Calculated properties

compound  space group  method  avg. Bader charge (K) [e]  avg. Bader charge (Ba) [e]  avg. Bader charge (Pu) [e]  avg. Bader charge (O) [e]
K2BaPu3O12  P-1  r2SCAN+U  0.91  1.65  2.76  -0.98